Computed values

Se-substituted N dangling bond (two Al and one Ga back-bond) near the interface of SiO2 grown on the polar faces of Al0.25Ga0.75N, N-face Al0.25Ga0.75N(000-1)/SiO2, interface no. 2, 1.0 Å on the Al0.25Ga0.75N side / HISS (remark: one site in one model; a metastable level in HSE06; the same calculation in HSE06 missed its lab check) / transition level above valence band of Al0.25Ga0.75N (+1/0): 0.59 eV
an N dangling bond (backed by two Si and one Ga) near the interface of Si3N4 on the polar faces of Al0.25Ga0.75N, 1.3 Å into the amorphous Si3N4 from interface 1, the metal face, (0001), of Al0.25Ga0.75N against Si3N4 / TASK (remark: one site in one model; one charge is only metastable; the glass itself may hold the carrier; the carrier is trapped on other atoms nearby; involves a charge at which the stack's own anions bond to each other; the same calculation in HSE06 missed its lab check) / transition level above valence band of Al0.25Ga0.75N (+1/0): 0.55 eV